First-principles data

Q: What does r²SCAN+rVV10 give for MoO2Cl2 adsorbed on a full inhibitor layer of iodoethane (bound by EtI → C2H5* + I*; 2.6 per nm²) on bare Mo(110) slab (cell footprint 1.54 nm²) (remark: the inhibitors move aside, over an unknown barrier)?
A: The shortest Mo–Mo distance between the molecule and the surface is 2.67 Å, the precursor Mo height relative to the top of the undisturbed layer (highest heavy atom) is -0.5 Å and the Bader net charge of the adsorbate is -1.92 e.